Simulation summary

an adatom of Bi on free-standing monolayer 2H-WS2 by hybrid DFT (HSE06) => favoured charge state q for EF in the middle of the gap 0.00 e, most positive stable charge state 1 e, lower limit of the stable charge-state range 0.00 e
*SiH₂Cl₂ → *SiH₂Cl + *Cl over Co(0001) by harmonic transition-state theory on RPBE//rev-vdW-DF2 (remark: it probably has a faster way to split; only an estimate, as no saddle converged; a reactant or product has no intact minimum) => common logarithm of the rate constant of the back reaction in s⁻¹ per site, at 300 °C and unit coverages 1.4
bare (111) face of copper, reaction RuO4 → RuO3* + O* at a full inhibitor layer of 1,2,4-triazole (bound by triazole → C2H2N3* + ½ H2; 5.4 per nm²), 1.48 nm² cell by rev-vdW-DF2//r²SCAN+rVV10 (remark: not checked against measurements; the inhibitors move aside, over an unknown barrier) => reaction energy from the separated reactants to the adsorbed products -0.61 eV
the gas-phase reaction Ge(acac)2 → Ge(acac) + acac, acac: acetylacetonato by a collision-limit estimate on r²SCAN-D4//PBE0-D3(BJ) (remark: not checked against measurements) => log₁₀ of the upper-bound high-pressure-limit rate coefficient in s⁻¹ at 200 °C -16.4, log₁₀ of the upper-bound high-pressure-limit rate coefficient in s⁻¹ at 300 °C -9.9, log₁₀ of the upper-bound high-pressure-limit rate coefficient in s⁻¹ at 400 °C -5.4
SiH3(NMe2) adsorbed on bare Ge(100), with buckled dimers (p(2×2)), coverage 0.78 per nm², intact by RPA+rSE@PBEsol//r²SCAN+rVV10 (remark: not checked against measurements) => adsorption energy, negative when adsorption is favourable -1.44 eV
the gas-phase dissociative ionization e⁻ + ZnCl2 → ZnCl⁺ + Cl + 2 e⁻ by PBE0-D3(BJ)//ωB97X-D3(BJ) (remark: not checked against measurements) => thermochemical threshold Eth(0 K) 13.29 eV
the gas-phase reaction NbI5 + H2O → NbI4(OH) + HI by ωB97M-V//PBE0-D3(BJ) (remark: not checked against measurements; the barrier from the reactants' complex may be much higher) => single-step enthalpy of the transition state relative to separated reactants at 298 K 24.0 kJ/mol, Gibbs free energy of activation at 298 K and 1 bar (one step, relative to separated reactants) 67 kJ/mol, Gibbs free energy of activation at 500 K and 1 bar (one step, relative to separated reactants) 98 kJ/mol, Gibbs free energy of activation at 700 K and 1 bar (one step, relative to separated reactants) 128 kJ/mol
gaseous CrO, name: chromium monoxide by PBE0-D3(BJ)//ωB97X-D3(BJ) (remark: not checked against measurements) => vertical ionization energy 8.24 eV, VEA 0.93 eV
interface between hcp Ru(0001) and bcc Mo(110), listed from the bottom up, matched at 12:11 surface cells, strained by up to 2%, each crystal's close-packed rows turned from the last one's by 14° by DFT (PBEsol) (remark: the same calculation in r2SCAN missed its lab check; an idealized interface) => interfacial work of adhesion, Mo overlayer on Ru 5.25 J m⁻²
amorphous Ga-Zn oxide (Ga:Zn = 5:1), O atom (bonded to 3 Ga; 4.00 Å from the defect) at an O vacancy (charge +2; the missing O was bonded to 3 Ga and 1 Zn; nearest metals Ga at 2.1 Å, Ga at 2.3 Å, Ga at 2.8 Å, Zn at 2.9 Å and Ga at 3.1 Å) by DFT (r2SCAN) (remark: such values missed their lab check; a learned potential made the glass; includes a lasting rearrangement of the glass) => ¹⁷O quadrupolar coupling constant C_Q 5.72 MHz, η (EFG) 0.50
non-crystalline In–Ga–Zn oxide with [In]:[Ga]:[Zn] = 10:1:1, O atom (neighbours Zn at 1.99 Å (which has 5 O), In at 2.00 Å (5 O), In at 2.05 Å (5 O)), defect-free, quenched sample 2, 1 eV broadening, energy scale calibrated to ZnO's measured peak by r²SCAN with half a core hole (remark: such values missed their lab check; a learned potential made the glass) => E_onset (O K-edge, σ = 0.25 Mb) 530.94 eV, absorption-weighted mean photon energy ⟨E⟩ at the O K edge from 528 to 548 eV 538.82 eV, O K-edge XANES peak energy (peak 1 of 4) 532.8 eV, O K-edge absorption peak energy (2nd of 4 peaks) 534.5 eV, O K-edge photoabsorption peak location (no. 3 of 4) 538.4 eV, 4th peak energy in O K-XANES (of 4 peaks) 545.2 eV
La,Ce-codoped m-HfO₂ (P21/c), 6.25% La and 3.12% Ce per cation site, compensating V_O on 1.56% of O sites, stress-free, one quasi-random Hf29La2CeO63 cell by r²SCAN+rVV10 => effective CN of O 3.3, mean bond length around O 2.138 Å
amorphous InGaZnO₄ with a low mass density of 4.75 g cm⁻³, O atom (bonded to 2 Ga and 1 Zn; 2.78 Å from the defect) at interstitial H (charge +1; as a hydroxyl; nearest metals Zn at 2.4 Å, Ga at 2.5 Å, Ga at 2.6 Å, In at 2.8 Å and In at 3.0 Å) by DFT (r2SCAN) (remark: such values missed their lab check; a learned potential made the glass; includes a lasting rearrangement of the glass) => ¹⁷O quadrupolar coupling constant C_Q 5.26 MHz, η (EFG) 0.54
bare W(110), Mo(CO)6 adsorbed on a full inhibitor layer of pyrrole (bound by pyrrole → C4H4N* + ½ H2; 4.7 per nm²), less one molecule per cell,, 1.48 nm² cell by rev-vdW-DF2//r²SCAN+rVV10 (remark: not checked against measurements) => ΔE_ads for the molecularly adsorbed state (negative = stable) -0.74 eV
SiOCH model surface of methylated a-SiO₂ (2.8 Si-CH₃/nm², 1.4 OH/nm²), reaction O-H* + Mo(NMe2)4 → O-Mo(NMe2)3* + HNMe2 (Mo(NMe2)4 = tetrakis(dimethylamido)molybdenum), 1.45 nm² cell, gas at 10 Pa by transition-state theory on r²SCAN+rVV10 (remark: this method missed its lab check on sticking probabilities; its electronic state is in doubt; one patch of a glass that a learned potential made; the slab may have a lower form) => common logarithm of the rate coefficient for the reverse process (per second) at 250 °C 11.1
4H-SiC, Siᵢ, 4H polytype, charge -2, on the Si site with 4 C at 1.88 to 1.89 Å by DFT (r2SCAN) (remark: such values missed their lab check) => C 1s binding energy shift relative to defect-free bulk in the initial-state approximation (single atom 2.1 Å from the defect centre) -1.22 eV, C 1s binding energy shift relative to defect-free bulk in the initial-state approximation (single atom 2.2 Å from the defect centre) -1.19 eV, ΔEB(C 1s) relative to the perfect crystal (initial state, mean of 2 atoms 2.3 Å from the defect centre) -0.96 eV, C 1s binding energy shift relative to defect-free bulk in the initial-state approximation (single atom 3.6 Å from the defect centre) -0.48 eV, C 1s binding energy shift relative to defect-free bulk in the initial-state approximation (single atom 3.7 Å from the defect centre) -0.54 eV, C 1s binding energy shift relative to defect-free bulk in the initial-state approximation (single atom 4.7 Å from the defect centre) -0.87 eV